DFT results

pristine α-MoO3(010), ligand transfer O* + MoF6 → O-MoF5* + F*, which hands F to a top Mo atom (originally bonded to 6 O), 1.29 nm² cell | ωB97M-V//r2SCAN+rVV10 (remark: not checked against measurements; the slab may be too thin) | adsorption energy before reaction (negative if bound): -0.37 eV | reaction energy (from the separated reactants to the product): 0.49 eV
H-terminated Si(001)-(2×1) except at the reaction site, reaction GeH2(g) → GeH2* (addition to dangling bonds; the Ge atom bridges the two sites) at the two atoms of one dimer (bare Si and bare Si), 2.36 nm² cell | r2SCAN+rVV10 (remark: not checked against measurements; one of the step's bonds has already formed) | adsorption energy before reaction (negative if bound): -2.11 eV
OH-functionalized amorphous SiO2 (4.1 groups/nm²), reaction O-H* + SiHCl3 → O-SiCl3* + H2 (first ligand exchange), 1.45 nm² cell | HSE06-D3(BJ)//r2SCAN+rVV10 with a CCSD(T) cluster correction (remark: not checked against measurements; one patch of a glass that a learned potential made) | adsorption energy before reaction (negative if bound): -0.73 eV | reaction energy (from the separated reactants to the separated products): -1.19 eV | reaction energy (from the separated reactants to the adsorbed products, before desorption): -1.25 eV | desorption energy of the gaseous product: 0.05 eV
beta-Si3N4 (0001) surface, 6.0 NH2/nm² + 6.0 NH/nm², reaction N-H* + SiH4 → N-SiH3* + H2 (first ligand exchange), 1.50 nm² cell | ωB97M-V//r2SCAN+rVV10 with a CCSD(T) cluster correction (remark: not checked against measurements) | adsorption energy before reaction (negative if bound): -0.26 eV | reaction energy (from the separated reactants to the separated products): -0.60 eV | reaction energy (from the separated reactants to the adsorbed products, before desorption): -0.67 eV | desorption energy of the gaseous product: 0.07 eV
hydroxylated monoclinic HfO2(-111), with 2.3 terminal OH and 2.3 bridging OH per nm², reaction O-HfI3* + H2O → O-HfI2(OH)* + HI (co-reactant's ligand exchange; following O-H* + HfI4 → O-HfI3* + HI; the grafted Hf is bonded to two O and one OH of the surface), 1.31 nm² cell | RPBE//r2SCAN+rVV10 (remark: not checked against measurements) | adsorption energy before reaction (negative if bound): -0.98 eV | reaction energy (from the separated reactants to the separated products): 0.11 eV | reaction energy (from the separated reactants to the separated products, at the best site found): -0.05 eV | reaction energy (from the separated reactants to the adsorbed products, before desorption): 0.30 eV | desorption energy of the gaseous product: -0.19 eV
H-precovered 4H-SiC(0001) surface with bilayer steps, bare only where the reaction needs open sites, reaction SiHCl3(g) → SiCl3* + H* (dissociative adsorption) at two neighbouring atoms of a step's edge (bare C and bare C), 2.62 nm² cell | ωB97M-V//r2SCAN+rVV10 (remark: not checked against measurements) | adsorption energy before reaction (negative if bound): -0.44 eV | reaction energy (from the separated reactants to the product): -3.82 eV
H-terminated Si0.5Ge0.5(001)-(2×1) at the in-plane lattice parameter of Si (−2.0% strain), reaction Si2H6(g) + H* → SiH3* + SiH4(g) (exchange with a surface group; the molecule's Si atom gives one of its own H atoms to the leaving group, and takes the surface's) at a surface Si atom, 2.36 nm² cell | rev-vdW-DF2//r2SCAN+rVV10 (remark: not checked against measurements; one random arrangement of the alloy) | adsorption energy before reaction (negative if bound): -0.35 eV | reaction energy (from the separated reactants to the separated products): -0.32 eV | reaction energy (from the separated reactants to the adsorbed products, before desorption): -0.47 eV | desorption energy of the gaseous product: 0.14 eV
fluorinated wurtzite ZnO (10-10) surface with an F coverage of 11.9 nm⁻², ligand transfer F* + CCl4 → Cl* + CFCl3, which hands Cl to a top Zn atom (originally bonded to 4 F and 1 O), 1.34 nm² cell | RPBE//r2SCAN+rVV10 (remark: not checked against measurements; the surface is metastable, as it has a lower form) | adsorption energy before reaction (negative if bound): 0.45 eV | reaction energy (from the separated reactants to the adsorbed products, before desorption): 0.92 eV | reaction energy (from the separated reactants to the separated products, in the surface's lowest form found): -0.59 eV